Simulation summary

| Compound | Method | Remark | Young's modulus [GPa] | ⟨CN⟩ | Mean bond length [Å] | Formation energy E_f [eV atom⁻¹] | Hydrostatic stress (compression positive) [GPa] |
|---|---|---|---|---|---|---|---|
| amorphous BC:H (10 at.% B, 75 at.% C and 15 at.% H, mass density 2.943 g cm⁻³) | r2SCAN+rVV10 | a learned potential made the glass | 607 | 3.82 | 1.533 | 0.455 | 22 |